Relaxed structures from a DFT study of these cases:
- a Ga dangling bond (backed by three N) with Mg in place of the Ga near the interface of HfO2 on GaN(0001)
- a Ga dangling bond (backed by three N) near the interface of HfO2 on GaN(0001)

They can include metastable forms and reference structures, such as a clean host or a free molecule. Learned potentials proposed many of the starting structures, and made any amorphous part.

A periodic cell (Ga74H3Hf36MgN75O73), relaxed in r2SCAN:
262
Lattice="11.4785 0 0 -0.4415 11.47 0 0.3635 -0.1144 23.3649" pbc="T T T"
N 6.728 0.413 0.077
N 8.957 2.596 0.075
N 5.786 3.37 0.078
N 2.575 3.97 0.108
N 10.987 4.72 0.143
N 4.903 6.372 0.107
N 1.843 7.021 0.133
N 10.26 7.868 0.093
N 1.006 10.246 0.108
N 0.579 1.582 0.174
N 7.01 8.629 0.201
N 4.176 9.339 0.207
N 8.02 5.631 0.266
N 9.338 10.92 0.323
N 3.678 0.97 0.365
Ga 4.38 4.561 0.719
Ga 0.564 8.424 0.703
Ga 8.826 9.071 0.723
Ga 8.492 0.839 0.782
Ga 10.741 2.905 0.812
Ga 7.555 3.781 0.78
Ga 1.27 5.257 0.797
Ga 9.846 6.104 0.826
Ga 5.85 10.07 0.842
Ga 2.809 10.587 0.765
Ga 5.403 1.618 0.87
Ga 2.255 2.194 0.893
Ga 6.639 6.854 0.941
Ga 3.567 7.598 0.882
Ga -0.329 11.38 0.983
N 4.453 4.566 2.718
N 0.521 8.384 2.706
N 8.891 9.127 2.724
N 8.478 0.754 2.751
N 5.39 1.532 2.802
N 2.277 2.248 2.829
N 10.686 2.994 2.784
N 7.585 3.807 2.752
N 1.366 5.309 2.759
N 9.787 6.095 2.78
N 6.674 6.849 2.846
N 3.587 7.612 2.811
N 5.836 9.967 2.797
N 2.739 10.658 2.757
N -0.367 11.407 2.881
Ga 6.722 0.264 3.431
Ga 3.619 0.97 3.407
Ga 8.912 2.526 3.411
Ga 5.806 3.327 3.395
Ga 2.705 4.051 3.403
Ga 11.094 4.792 3.411
Ga 8.029 5.58 3.429
Ga 4.897 6.326 3.428
Ga 1.807 7.096 3.398
Ga 10.232 7.888 3.389
Ga 7.142 8.657 3.417
Ga 4.066 9.409 3.404
Ga 0.991 10.132 3.425
Ga 9.317 10.902 3.417
Ga 0.512 1.74 3.463
N 6.713 0.229 5.373
N 3.612 0.98 5.358
N 0.506 1.75 5.404
N 8.909 2.516 5.376
N 5.814 3.3 5.351
N 2.714 4.054 5.363
N 11.101 4.805 5.375
N 8.021 5.583 5.38
N 4.92 6.344 5.374
N 1.823 7.1 5.362
N 10.223 7.878 5.362
N 7.143 8.639 5.376
N 4.056 9.395 5.362
N 0.962 10.151 5.379
N 9.332 10.913 5.374
Ga 8.472 0.727 6.023
Ga 5.382 1.502 5.974
Ga 2.285 2.258 5.984
Ga 10.668 3.031 6.038
Ga 7.584 3.795 6
Ga 4.484 4.562 5.993
Ga 1.385 5.321 6.011
Ga 9.789 6.093 6.012
Ga 6.688 6.86 6.013
Ga 3.591 7.618 6.001
Ga 0.506 8.372 6.017
Ga 8.899 9.14 6.047
Ga 5.817 9.911 6.006
Ga 2.731 10.665 5.998
Ga 11.102 11.425 6.003
N 5.392 1.485 7.915
N 2.287 2.258 7.93
N 4.495 4.559 7.936
N 2.724 10.669 7.945
N 11.543 -0.027 7.957
N 8.473 0.713 7.977
N 10.677 3.032 8.013
N 7.592 3.789 7.953
N 1.387 5.321 7.98
N 9.784 6.082 7.972
N 6.682 6.86 7.973
N 3.59 7.615 7.964
N 0.505 8.372 7.971
N 8.898 9.143 8.017
N 5.805 9.905 7.954
Ga 3.627 0.991 8.542
Ga 5.814 3.264 8.539
Ga 6.697 0.206 8.596
Ga 0.542 1.739 8.603
Ga 8.896 2.494 8.594
Ga 2.735 4.036 8.55
Ga 11.101 4.832 8.647
Ga 8.012 5.585 8.592
Ga 4.912 6.341 8.601
Ga 1.831 7.108 8.611
Ga 4.047 9.4 8.601
Ga 0.948 10.172 8.567
Ga 10.223 7.854 8.65
Ga 7.111 8.648 8.658
Ga 9.364 10.93 8.671
N 6.699 0.193 10.546
N 3.65 1.001 10.468
N 5.819 3.245 10.466
N 2.769 4.023 10.488
N 7.989 5.58 10.547
N 0.939 10.188 10.503
N 0.583 1.76 10.579
N 8.888 2.482 10.568
N 4.875 6.328 10.569
N 1.825 7.098 10.596
N 10.268 7.804 10.586
N 7.03 8.649 10.604
N 4.012 9.411 10.556
N 9.398 10.986 10.637
N 11.113 4.826 10.663
Ga 2.378 2.26 11.135
Ga 10.677 3.005 11.078
Ga 7.551 3.781 11.059
Ga 4.526 4.511 11.127
Ga 1.473 5.265 11.137
Ga 6.655 6.873 11.147
Ga 0.494 8.428 11.112
Ga 2.703 10.713 11.086
Ga 8.441 0.666 11.183
Ga 5.4 1.485 11.169
Ga 3.58 7.643 11.194
Mg 8.888 9.116 11.18
Ga 11.591 -0.02 11.259
Ga 9.725 6.108 11.298
Ga 5.748 9.931 11.28
O 10.588 2.779 12.933
O 7.518 3.673 12.932
O 2.5 11.031 12.87
O 5.37 1.287 12.976
O 2.51 2.384 13.034
O 4.808 4.211 12.956
O 2.066 5.257 12.951
O 6.414 6.886 12.998
O 0.614 8.626 13.001
O 0.326 0.067 13.142
O 8.313 0.561 13.129
O 9.261 6.363 13.072
O 3.393 7.864 13.084
O 5.618 9.926 13.152
Hf 8.809 2.451 13.908
Hf 1.536 7.042 13.885
Hf 0.694 1.926 13.992
Hf 6.434 5.094 14.097
Hf 3.914 0.836 14.168
Hf 5.148 8.041 14.181
Hf 3.344 4.34 14.343
Hf 1.234 10.194 14.34
O 4.701 6.028 14.621
O 11.441 5.974 14.679
Hf 6.864 11.094 14.69
O 6.881 8.994 14.936
O 8.976 4.098 15.046
Hf 9.435 6.186 15.013
O 1.871 0.805 15.168
O 1.478 3.411 15.204
O 3.083 10.452 15.173
O 10.461 1.833 15.372
O 2.416 5.913 15.427
O 7.748 1.702 15.533
O 3.972 2.542 15.464
O 1.466 8.274 15.476
O 5.545 0.413 15.563
O 7.441 6.315 15.58
O 6.038 4.095 15.791
O -0.148 10.152 15.803
O 8.564 10.725 15.879
O 4.318 8.383 16.106
O 9.705 7.936 16.225
Hf 0.699 4.95 16.332
Hf 7.849 8.834 16.65
Hf 10.729 0.179 16.681
Hf 6.004 2.233 16.715
Hf 9.376 3.136 16.908
O 9.987 5.26 16.863
Hf 4.186 10.396 16.858
Hf 3.001 7.13 16.991
Hf 2.523 2.218 17.053
O 6.249 10.188 17.085
Hf 0.012 8.588 17.187
O 4.666 5.862 17.309
O 2.435 4.352 17.366
Hf 6.692 5.463 17.428
O 0.73 6.598 17.517
O 0.852 1.199 17.564
O 7.549 3.453 17.595
O 11.392 3.597 17.61
O 3.554 0.517 17.723
O 2.081 8.914 17.85
O 6.904 7.514 17.908
O 9.807 1.431 18.046
O 4.431 2.832 18.112
O 10.659 10.203 18.203
O 6.129 0.922 18.352
O 8.212 9.587 18.655
Hf 3.833 4.741 18.803
O 8.424 5.806 18.816
O 4.454 9.818 18.836
Hf 10.399 5.626 18.862
O 3.079 6.729 19.059
O 10.434 7.658 19.117
Hf 6.396 10.574 19.145
Hf 11.531 2.263 19.202
O 2.132 2.726 19.326
O 5.873 4.852 19.255
Hf 4.329 1.15 19.635
O 10.069 3.724 19.636
Hf 7.929 7.597 19.714
Hf 2.872 8.926 19.709
Hf 9.659 10.487 19.952
O 11.414 0.571 20.326
O 8.369 0.172 20.427
O 6.457 8.932 20.439
O 2.371 10.721 20.358
O 5.721 0.054 20.735
O 5.549 2.508 20.7
O 1.364 5.127 20.73
O 1.362 7.901 20.836
O 3.905 4.708 20.957
O 9.052 8.755 21.002
O 10.066 5.906 21.069
O 4.015 7.919 21.118
Hf 6.158 4.415 21.169
O 6.906 6.465 21.172
O 11.183 9.867 21.24
O 2.964 1.492 21.332
O 11.673 2.864 21.292
O 7.934 3.421 21.269
Hf 10.852 7.836 21.299
Hf 2.139 3.35 21.436
Hf 2.642 6.443 21.427
Hf 7.099 1.336 21.496
Hf 1.459 -0.059 21.621
Hf 9.989 3.93 21.673
Hf 5.795 8.028 22.056
H 8.281 5.757 22.64
H 3.997 0.959 22.711
H 9.803 10.807 22.676

A periodic cell (Ga74H3Hf36MgN75O73, charge +1, net moment 1 μB), relaxed in r2SCAN:
262
Lattice="11.4785 0 0 -0.4415 11.47 0 0.3635 -0.1144 23.3649" pbc="T T T"
N 6.725 0.413 0.079
N 8.956 2.594 0.085
N 5.784 3.369 0.085
N 2.573 3.967 0.109
N 4.9 6.369 0.11
N 1.837 7.018 0.121
N 10.254 7.865 0.097
N 1.006 10.245 0.113
N 0.572 1.574 0.187
N 10.984 4.717 0.152
N 7 8.626 0.2
N 4.17 9.338 0.221
N 8.016 5.63 0.27
N 9.331 10.915 0.324
N 3.675 0.967 0.368
Ga 4.375 4.559 0.717
Ga 0.558 8.42 0.7
Ga 8.819 9.068 0.721
Ga 8.489 0.84 0.783
Ga 10.736 2.906 0.823
Ga 7.552 3.78 0.781
Ga 1.267 5.256 0.79
Ga 9.841 6.103 0.827
Ga 5.854 10.078 0.831
Ga 2.799 10.591 0.78
Ga 5.399 1.621 0.87
Ga 2.25 2.197 0.889
Ga 6.632 6.851 0.94
Ga 3.556 7.587 0.869
Ga -0.34 11.369 0.985
N 4.447 4.565 2.717
N 0.516 8.384 2.705
N 8.885 9.127 2.722
N 8.473 0.753 2.752
N 5.385 1.532 2.803
N 2.272 2.248 2.827
N 10.683 2.993 2.791
N 7.582 3.806 2.755
N 1.362 5.31 2.756
N 9.782 6.094 2.782
N 6.669 6.848 2.845
N 3.581 7.612 2.802
N 5.831 9.967 2.788
N 2.734 10.659 2.765
N -0.374 11.404 2.881
Ga 6.717 0.263 3.431
Ga 3.616 0.971 3.41
Ga 8.907 2.525 3.415
Ga 5.803 3.327 3.396
Ga 2.7 4.05 3.403
Ga 11.091 4.793 3.413
Ga 8.025 5.579 3.43
Ga 4.894 6.323 3.425
Ga 1.803 7.095 3.397
Ga 10.228 7.886 3.389
Ga 7.137 8.654 3.415
Ga 4.065 9.404 3.403
Ga 0.986 10.128 3.428
Ga 9.311 10.901 3.42
Ga 0.51 1.737 3.467
N 6.707 0.23 5.372
N 3.607 0.983 5.358
N 0.501 1.751 5.404
N 8.903 2.517 5.378
N 5.809 3.303 5.35
N 2.708 4.056 5.361
N 11.095 4.807 5.375
N 8.014 5.585 5.38
N 4.913 6.346 5.37
N 1.818 7.102 5.36
N 10.217 7.879 5.361
N 7.136 8.641 5.372
N 4.051 9.395 5.359
N 0.957 10.152 5.379
N 9.326 10.914 5.375
Ga 8.466 0.73 6.027
Ga 5.377 1.506 5.976
Ga 2.279 2.261 5.988
Ga 10.662 3.033 6.042
Ga 7.577 3.797 6.003
Ga 4.476 4.565 5.993
Ga 1.378 5.323 6.013
Ga 9.782 6.094 6.014
Ga 6.68 6.862 6.013
Ga 3.584 7.62 6.003
Ga 0.499 8.373 6.019
Ga 8.893 9.143 6.049
Ga 5.811 9.914 6.008
Ga 2.726 10.668 5.999
Ga 11.095 11.427 6.008
N 5.388 1.486 7.914
N 2.283 2.26 7.93
N 4.489 4.561 7.934
N 2.72 10.671 7.943
N 11.538 -0.026 7.958
N 8.469 0.714 7.977
N 10.672 3.034 8.012
N 7.587 3.79 7.952
N 1.382 5.323 7.979
N 9.779 6.084 7.971
N 6.676 6.862 7.971
N 3.585 7.617 7.962
N 0.5 8.374 7.969
N 8.892 9.145 8.015
N 5.8 9.906 7.953
Ga 3.623 0.993 8.545
Ga 5.809 3.266 8.542
Ga 6.693 0.207 8.6
Ga 0.538 1.741 8.607
Ga 8.892 2.495 8.597
Ga 2.731 4.038 8.554
Ga 8.007 5.586 8.594
Ga 4.907 6.341 8.604
Ga 1.827 7.109 8.615
Ga 4.043 9.4 8.604
Ga 0.944 10.173 8.57
Ga 11.097 4.833 8.65
Ga 10.219 7.855 8.653
Ga 7.107 8.647 8.662
Ga 9.36 10.93 8.676
N 6.695 0.195 10.545
N 3.646 1.004 10.468
N 5.814 3.248 10.466
N 2.764 4.026 10.488
N 7.984 5.582 10.545
N 0.935 10.191 10.503
N 0.579 1.762 10.578
N 8.885 2.483 10.567
N 4.869 6.33 10.567
N 1.82 7.1 10.594
N 10.264 7.807 10.585
N 7.026 8.65 10.603
N 4.008 9.412 10.554
N 9.395 10.985 10.638
N 11.109 4.829 10.661
Ga 2.374 2.263 11.139
Ga 10.672 3.007 11.082
Ga 7.546 3.783 11.061
Ga 4.52 4.513 11.131
Ga 1.468 5.268 11.142
Ga 6.649 6.874 11.149
Ga 0.49 8.432 11.116
Ga 2.699 10.717 11.088
Ga 8.437 0.668 11.186
Ga 5.396 1.488 11.172
Ga 3.574 7.645 11.198
Mg 8.883 9.117 11.193
Ga 11.587 -0.016 11.263
Ga 9.72 6.11 11.299
Ga 5.743 9.934 11.283
O 10.586 2.782 12.933
O 7.515 3.675 12.931
O 2.495 11.037 12.868
O 5.371 1.288 12.977
O 2.504 2.39 13.035
O 4.804 4.211 12.956
O 2.061 5.262 12.952
O 6.409 6.886 12.998
O 0.611 8.629 12.999
O 0.323 0.073 13.143
O 8.311 0.563 13.125
O 9.259 6.369 13.069
O 3.389 7.865 13.084
O 5.612 9.929 13.149
Hf 8.806 2.454 13.908
Hf 1.532 7.046 13.888
Hf 0.692 1.931 13.997
Hf 6.431 5.094 14.098
Hf 3.913 0.837 14.169
Hf 5.144 8.041 14.182
Hf 3.34 4.343 14.344
Hf 1.23 10.199 14.338
O 4.697 6.027 14.621
O 11.439 5.975 14.681
Hf 6.86 11.097 14.686
O 6.877 8.998 14.931
O 8.971 4.101 15.044
Hf 9.433 6.189 15.01
O 1.875 0.809 15.167
O 1.474 3.414 15.212
O 3.082 10.45 15.167
O 10.457 1.838 15.376
O 2.413 5.919 15.432
O 7.744 1.701 15.527
O 3.972 2.546 15.46
O 1.456 8.279 15.478
O 5.542 0.412 15.564
O 7.438 6.319 15.576
O 6.038 4.097 15.795
O 11.328 10.161 15.801
O 8.561 10.729 15.878
O 4.314 8.381 16.106
O 9.706 7.941 16.22
Hf 0.697 4.958 16.335
Hf 7.849 8.837 16.642
Hf 10.722 0.181 16.683
Hf 6.007 2.232 16.713
Hf 9.377 3.14 16.904
O 9.981 5.266 16.861
Hf 4.181 10.393 16.854
Hf 2.525 2.219 17.045
Hf 3.002 7.131 16.997
O 6.245 10.185 17.085
Hf 0.01 8.593 17.175
O 4.668 5.869 17.315
O 2.434 4.354 17.369
Hf 6.697 5.461 17.425
O 0.725 6.604 17.526
O 0.848 1.213 17.558
O 7.552 3.448 17.592
O 11.385 3.62 17.633
O 3.55 0.515 17.718
O 2.087 8.916 17.847
O 6.917 7.511 17.904
O 9.808 1.437 18.05
O 4.431 2.829 18.108
O 10.664 10.201 18.204
O 6.126 0.922 18.357
O 8.216 9.587 18.65
Hf 3.839 4.735 18.796
O 8.422 5.788 18.822
O 4.452 9.822 18.837
Hf 10.399 5.611 18.865
O 3.083 6.731 19.076
O 10.395 7.646 19.127
Hf 6.396 10.572 19.138
Hf 11.532 2.262 19.201
O 2.142 2.721 19.331
O 5.877 4.843 19.25
Hf 4.324 1.143 19.628
O 10.07 3.714 19.654
Hf 7.95 7.595 19.698
Hf 2.869 8.939 19.706
Hf 9.657 10.485 19.951
O 11.411 0.571 20.326
O 2.362 10.735 20.344
O 8.367 0.17 20.424
O 6.463 8.925 20.426
O 5.716 0.048 20.736
O 5.542 2.504 20.701
O 1.348 5.127 20.721
O 1.349 7.907 20.821
O 3.899 4.712 20.951
O 9.046 8.762 21.011
O 10.062 5.899 21.082
O 4.005 7.944 21.137
Hf 6.163 4.406 21.157
O 6.907 6.462 21.168
O 11.18 9.868 21.247
O 2.961 1.489 21.347
O 11.685 2.856 21.306
O 7.933 3.411 21.276
Hf 10.843 7.835 21.294
Hf 2.15 3.353 21.418
Hf 2.632 6.446 21.392
Hf 7.094 1.329 21.485
Hf 1.453 -0.053 21.613
Hf 9.992 3.925 21.677
Hf 5.807 8.013 22.03
H 8.283 5.752 22.642
H 3.991 0.951 22.713
H 9.798 10.801 22.677

A periodic cell (Ga74H3Hf36MgN75O73, charge +2), relaxed in r2SCAN:
262
Lattice="11.4785 0 0 -0.4415 11.47 0 0.3635 -0.1144 23.3649" pbc="T T T"
N 6.724 0.415 0.08
N 8.957 2.595 0.094
N 5.782 3.374 0.091
N 2.573 3.968 0.11
N 4.898 6.371 0.115
N 1.837 7.02 0.118
N 10.254 7.866 0.098
N 1.007 10.248 0.114
N 0.568 1.574 0.194
N 10.985 4.718 0.159
N 6.997 8.627 0.202
N 4.171 9.34 0.22
N 8.015 5.631 0.273
N 9.328 10.914 0.324
N 3.674 0.969 0.368
Ga 4.372 4.565 0.715
Ga 0.556 8.421 0.696
Ga 8.817 9.067 0.717
Ga 8.487 0.842 0.783
Ga 10.733 2.91 0.829
Ga 7.551 3.783 0.782
Ga 1.267 5.261 0.787
Ga 9.84 6.106 0.827
Ga 5.851 10.081 0.828
Ga 2.8 10.592 0.777
Ga 5.398 1.625 0.868
Ga 2.25 2.201 0.885
Ga 6.629 6.854 0.938
Ga 3.553 7.593 0.865
Ga -0.345 11.366 0.982
N 4.446 4.566 2.718
N 0.517 8.384 2.705
N 8.885 9.127 2.722
N 8.474 0.753 2.754
N 5.385 1.533 2.803
N 2.272 2.248 2.825
N 10.683 2.993 2.797
N 7.582 3.807 2.757
N 1.363 5.311 2.756
N 9.783 6.095 2.783
N 6.67 6.849 2.846
N 3.581 7.613 2.8
N 5.832 9.969 2.787
N 2.735 10.659 2.764
N -0.374 11.404 2.88
Ga 6.718 0.263 3.43
Ga 3.618 0.971 3.407
Ga 8.907 2.525 3.417
Ga 5.804 3.327 3.396
Ga 2.701 4.049 3.402
Ga 11.092 4.793 3.414
Ga 8.025 5.579 3.431
Ga 4.894 6.324 3.422
Ga 1.805 7.095 3.396
Ga 10.229 7.887 3.388
Ga 7.138 8.654 3.414
Ga 4.067 9.403 3.4
Ga 0.989 10.128 3.426
Ga 9.311 10.9 3.42
Ga 0.512 1.735 3.467
N 5.808 3.304 5.349
N 6.707 0.231 5.372
N 3.607 0.984 5.356
N 0.5 1.751 5.404
N 8.902 2.518 5.38
N 2.706 4.057 5.36
N 11.095 4.808 5.376
N 8.014 5.586 5.38
N 4.913 6.347 5.368
N 1.817 7.104 5.359
N 10.216 7.88 5.36
N 7.136 8.642 5.371
N 4.051 9.396 5.357
N 0.956 10.153 5.377
N 9.326 10.915 5.375
Ga 8.465 0.731 6.029
Ga 5.376 1.508 5.976
Ga 2.277 2.263 5.988
Ga 10.66 3.035 6.043
Ga 7.576 3.799 6.004
Ga 4.474 4.567 5.993
Ga 1.377 5.325 6.015
Ga 9.78 6.096 6.016
Ga 6.679 6.864 6.014
Ga 3.583 7.622 6.003
Ga 0.497 8.374 6.019
Ga 5.81 9.917 6.008
Ga 2.725 10.671 5.997
Ga 11.093 11.429 6.01
Ga 8.891 9.144 6.05
N 5.389 1.485 7.912
N 2.283 2.26 7.928
N 4.49 4.561 7.931
N 2.721 10.67 7.94
N 11.538 -0.026 7.958
N 8.47 0.712 7.978
N 10.673 3.034 8.011
N 7.588 3.79 7.952
N 1.382 5.322 7.977
N 9.78 6.085 7.971
N 6.676 6.862 7.97
N 3.585 7.617 7.959
N 0.5 8.375 7.967
N 8.893 9.145 8.014
N 5.801 9.906 7.952
Ga 3.625 0.992 8.546
Ga 5.811 3.265 8.543
Ga 6.695 0.206 8.603
Ga 0.54 1.74 8.611
Ga 8.894 2.494 8.601
Ga 2.732 4.037 8.556
Ga 8.009 5.585 8.596
Ga 4.908 6.34 8.605
Ga 1.828 7.107 8.616
Ga 4.045 9.398 8.605
Ga 0.947 10.171 8.572
Ga 11.098 4.832 8.653
Ga 10.22 7.855 8.655
Ga 7.109 8.646 8.666
Ga 9.362 10.928 8.683
N 6.696 0.194 10.545
N 3.646 1.004 10.465
N 5.814 3.248 10.464
N 2.764 4.025 10.487
N 7.984 5.582 10.544
N 0.937 10.192 10.501
N 0.58 1.762 10.576
N 8.885 2.481 10.566
N 4.867 6.33 10.565
N 1.819 7.1 10.59
N 10.264 7.808 10.583
N 7.028 8.65 10.604
N 4.009 9.411 10.552
N 9.395 10.982 10.641
N 11.108 4.83 10.66
Ga 2.373 2.263 11.144
Ga 10.671 3.008 11.086
Ga 7.544 3.782 11.064
Ga 4.518 4.514 11.136
Ga 1.468 5.268 11.146
Ga 0.49 8.434 11.12
Ga 2.7 10.719 11.091
Ga 8.437 0.668 11.195
Ga 5.395 1.491 11.174
Ga 6.647 6.874 11.154
Ga 3.571 7.646 11.203
Mg 8.883 9.115 11.22
Ga 11.586 -0.014 11.27
Ga 9.717 6.11 11.303
Ga 5.742 9.937 11.29
O 10.586 2.78 12.933
O 7.517 3.673 12.929
O 2.064 5.263 12.949
O 2.494 11.039 12.866
O 5.37 1.291 12.974
O 2.503 2.392 13.034
O 4.808 4.211 12.955
O 6.408 6.883 12.996
O 0.61 8.628 12.998
O 0.323 0.073 13.143
O 8.31 0.563 13.127
O 9.257 6.381 13.067
O 3.389 7.865 13.082
O 5.607 9.929 13.149
Hf 8.807 2.453 13.913
Hf 1.53 7.044 13.891
Hf 0.692 1.932 14.002
Hf 6.438 5.091 14.102
Hf 3.915 0.836 14.172
Hf 5.143 8.039 14.185
Hf 3.342 4.343 14.346
Hf 1.231 10.198 14.34
O 4.699 6.024 14.619
O 11.438 5.971 14.677
Hf 6.865 11.097 14.698
O 6.881 8.997 14.924
O 8.961 4.105 15.043
Hf 9.434 6.192 15.012
O 1.879 0.809 15.166
O 1.475 3.414 15.212
O 3.085 10.447 15.162
O 10.458 1.841 15.376
O 2.414 5.919 15.431
O 7.748 1.699 15.533
O 3.973 2.547 15.457
O 1.455 8.28 15.477
O 5.542 0.414 15.563
O 7.437 6.325 15.576
O 6.039 4.097 15.796
O -0.148 10.163 15.802
O 8.564 10.725 15.879
O 4.315 8.378 16.104
O 9.708 7.94 16.22
Hf 0.697 4.958 16.336
Hf 7.849 8.829 16.639
Hf 10.72 0.18 16.686
Hf 6.007 2.232 16.716
Hf 9.375 3.141 16.905
O 9.98 5.266 16.858
Hf 4.181 10.392 16.851
Hf 2.527 2.216 17.043
Hf 3.002 7.13 16.998
O 6.249 10.186 17.074
Hf 0.013 8.594 17.174
O 4.668 5.869 17.314
O 2.434 4.351 17.367
Hf 6.699 5.461 17.424
O 0.726 6.605 17.524
O 0.847 1.218 17.556
O 7.551 3.447 17.595
O 11.381 3.628 17.64
O 3.55 0.512 17.716
O 2.09 8.916 17.844
O 6.915 7.509 17.905
O 9.809 1.439 18.051
O 4.431 2.826 18.107
O 10.666 10.201 18.204
O 6.126 0.92 18.357
O 8.219 9.582 18.646
Hf 3.841 4.732 18.791
O 8.423 5.784 18.822
O 4.457 9.818 18.832
Hf 10.401 5.606 18.863
O 3.081 6.728 19.078
O 10.396 7.642 19.131
Hf 6.399 10.569 19.131
Hf 11.531 2.26 19.2
O 5.879 4.839 19.247
O 2.143 2.72 19.333
Hf 4.323 1.136 19.625
O 10.07 3.71 19.659
Hf 7.952 7.591 19.697
Hf 2.871 8.941 19.702
Hf 9.657 10.482 19.95
O 11.411 0.569 20.325
O 2.363 10.739 20.335
O 8.368 0.166 20.419
O 6.465 8.925 20.423
O 5.717 0.042 20.733
O 5.542 2.5 20.702
O 1.338 5.127 20.719
O 1.349 7.912 20.818
O 3.897 4.712 20.948
O 9.045 8.76 21.012
Hf 6.164 4.402 21.149
O 10.059 5.896 21.087
O 4.004 7.945 21.135
O 6.905 6.461 21.169
O 11.179 9.866 21.249
O 11.688 2.851 21.314
O 7.933 3.406 21.281
Hf 10.842 7.832 21.287
O 2.96 1.486 21.352
Hf 2.153 3.352 21.405
Hf 2.628 6.446 21.378
Hf 7.093 1.322 21.476
Hf 1.453 -0.054 21.603
Hf 9.991 3.924 21.674
Hf 5.805 8.014 22.02
H 8.283 5.751 22.644
H 3.989 0.952 22.712
H 9.796 10.8 22.676
